## IrCoAl₂(110) (P4/mmm), film 8.3 angstroms in thickness
PBEsol results
density of states within about 0.2 eV of the Fermi level: 0.601 states/eV per atom
largest spin moment on one atom: 0.000 μB

## Cu3Au-type HfRh₃(111), film 4.5 angstroms in thickness
r²SCAN results
density of states within about 0.2 eV of the Fermi level: 1.082 states/eV per atom

## NiFe, (110)-oriented slab, approx. thickness: 9 Å, orientation: {100} (parent cubic basis), substitution: Mn for outermost Fe
optB86b-vdW results
density of states within about 0.2 eV of the Fermi level: 0.908 states/eV per atom
spin polarisation near the Fermi level: -46.73 %
largest spin moment on one atom: 3.783 μB

## SrPdZnSi₂(100) (I-4m2), film 8.5 angstroms in thickness
LDA results
density of states within about 0.2 eV of the Fermi level: 0.421 states/eV per atom

## CaLi2 (I4/mmm), (100) surface, 13.3 Å film
PBE results
density of states within about 0.2 eV of the Fermi level: 0.805 states/eV per atom

## HfTiB₂(100) (Pmn2₁), film 6.2 angstroms in thickness
PBEsol results
density of states within about 0.2 eV of the Fermi level: 0.619 states/eV per atom

## CoNiGeSi(100) (P2₁), film 9.2 angstroms in thickness
LDA results
density of states within about 0.2 eV of the Fermi level: 0.629 states/eV per atom

## Ag, (0001)-oriented slab, ~7 Å thick, outermost Ag replaced by Ni
PBE results
density of states within about 0.2 eV of the Fermi level: 2.117 states/eV per atom
spin polarisation near the Fermi level: -82.04 %
largest spin moment on one atom: 0.703 μB

## TiWN₂(11-20) (P-6m2), film 4.3 angstroms in thickness
PBE results
density of states within about 0.2 eV of the Fermi level: 0.788 states/eV per atom

## Ta₂NbAl₉(100) (C2/m), film 12.7 angstroms in thickness
LDA results
density of states within about 0.2 eV of the Fermi level: 0.581 states/eV per atom

## Ru₂Cu₃Al₅(110) (C2/m), film 15.9 angstroms in thickness
r²SCAN results
density of states within about 0.2 eV of the Fermi level: 0.378 states/eV per atom

## Co₃Si(0001) (P6₃/mmc), film 3.9 angstroms in thickness
PBEsol results
density of states within about 0.2 eV of the Fermi level: 1.225 states/eV per atom
spin polarisation near the Fermi level: -76.69 %
largest spin moment on one atom: 1.416 μB

## MgSnO₂I₂ (Pmm2), two-dimensional (2D) nanosheet, 1 layer thick
PBE+D3 results
density of states within about 0.2 eV of the Fermi level: 0.403 states/eV per atom

## MnP(100) (Pnma), film 10.4 angstroms in thickness
r²SCAN results
remark: doubtful
density of states within about 0.2 eV of the Fermi level: 0.875 states/eV per atom

## Au, (111) film, about 12 Å thick, with Pd for the outermost Au
PBE results
density of states within about 0.2 eV of the Fermi level: 0.551 states/eV per atom

## Nb₂Mn(0001) (P-3m1), film 8.5 angstroms in thickness
PBE results
remark: doubtful
density of states within about 0.2 eV of the Fermi level: 0.870 states/eV per atom

## SnGeSe₄ (P2/m), two-dimensional (2D) nanosheet, layer count 4
optB86b-vdW results
density of states within about 0.2 eV of the Fermi level: 0.130 states/eV per atom

## InGaP₂ (R-3m)
PBE+D3(BJ) results
density of states within about 0.2 eV of the Fermi level: 0.560 states/eV per atom
mean Fermi velocity: 6.661 10⁵ m/s

## NbWS₄ (Cm), two-dimensional (2D) nanosheet, layer count 2
rev-vdW-DF2 results
density of states within about 0.2 eV of the Fermi level: 0.466 states/eV per atom

## FeNiB₂, (010)-oriented slab, approximately 7 Å thick, indexed in the unit cell of the ordered structure
PBE+rVV10L results
density of states within about 0.2 eV of the Fermi level: 0.550 states/eV per atom
spin polarisation near the Fermi level: -17.94 %
largest spin moment on one atom: 1.974 μB

## CoAuSi2 (Pmn21)
vdW-DF-cx results
density of states within about 0.2 eV of the Fermi level: 0.353 states/eV per atom

## TiSi(100) (Cmmm), film 14.5 angstroms in thickness
LDA results
remark: doubtful: the k-mesh, or the interpolation on it, may be too coarse
density of states within about 0.2 eV of the Fermi level: 0.714 states/eV per atom

## Pd2Au (Cmcm), (001) surface, 4.0 Å film
revPBE results
density of states within about 0.2 eV of the Fermi level: 1.254 states/eV per atom

## FeCoB2 (Pmn21)
PBE results
density of states within about 0.2 eV of the Fermi level: 0.583 states/eV per atom
spin polarisation near the Fermi level: -66.24 %
largest spin moment on one atom: 1.263 μB